Simulation summary

Q: What does DFT-r2SCAN give for the (100) surface of LaAgGa2Al in I-4m2 (4.3 Å film)?
A: The work function is 3.80 eV.

Q: What does DFT-r2SCAN give for Y₂GaSnGe in Cm?
A: The volume is 23.5 Å³ per atom.

Q: What does HSE12s give for a neutral O interstitial in Ta5NbAs3P3 in P3m1 (36-atom cell)?
A: The density of states within about 0.4 eV of the Fermi level is 0.122 states/eV per atom.

Q: What does DFT-r2SCAN give for a neutral aluminum vacancy (VAl) (site 2 of 3) in ordered Ga₀.₂₅Al₀.₇₅P₀.₂₅Sb₀.₇₅ in R3m (32-atom supercell)?
A: The mean outward shift of the defect site's first shell of neighbours is -0.150 Å and the largest shift of a host atom is 0.269 Å.